Computed values

A (101) slab of YCu₄Zn₂ (space group I4/mmm) (slab thickness = 7.8 Å) was studied in HSE06 (remark: doubtful: it includes the strain energy of another functional's geometry), where its surface energy per unit area equals 1.43 J m-2.
Within PBEsol, a neutral zinc-on-aluminum antisite defect (ZnAl) (next to 6 Al and 6 Zn) in Zn₂Al₃ (space group P3̄m1) (35-site supercell, μ_Al at the Al-rich limit) is found to have an energy of formation of -0.03 eV.